DFT results

Q: What does r2SCAN meta-GGA give for orthorhombic SrGaSi [No. 51] (superlattice with a 1 + 1 repeat)?
A: The average nearest-neighbor distance around Ga (CN = 3) is 2.529 Å.